First-principles data

Compound  Symmetry  System  Method  Remark  Formation energy [eV]
Ta2MoSe4Te2  P3m1  neutral Ta vacancy (site 1 of 2), 36-atom cell, from the pure elements  rev-vdW-DF2  doubtful: it includes the strain energy of another functional's geometry  3.8
Sc6As5Se  C2/m  neutral Se-on-As antisite (site 3 of 3), 36-atom cell, from the pure elements  r2SCAN+rVV10  doubtful: it includes the strain energy of another functional's geometry  -0.7
InCu3O2  Pccm  neutral antisite Cu on the In sublattice (CuIn), vs. pure elements, 24 atoms/cell  r2SCAN  -  0.9
Mn2FeGa  Fm-3m  neutral vacancy on the Mn sublattice (VMn), vs. pure elements, 32 atoms/cell  mBEEF  doubtful: it includes the strain energy of another functional's geometry  1.1